Computed values

compound; space group; system; method; mean distance to the nearest neighbour [Å]; distance between the film's outermost nuclei [Å]; shortest distance between two atoms [Å]
MoRu; P-6m2; (11-20)-oriented surface, film 9.7 angstroms in thickness; DFT-PBE; 2.607; 8.034; 2.557